DFT results

Task: estimate the r2SCAN+U result for the strontium vanadium oxide Sr4V3O10 (Immm).
Answer: average QTAIM charge of Sr 1.61 e, average QTAIM charge of V 2.19 e and average QTAIM charge of O -1.30 e

Task: estimate the r2SCAN meta-GGA result for the yttrium nickel silicide YNi5Si3 (Pnma).
Answer: zz component of the Y electric-field-gradient tensor in its principal axis system 2.54 ×10²¹ V/m² and electric field gradient asymmetry η at the yttrium nucleus 0.22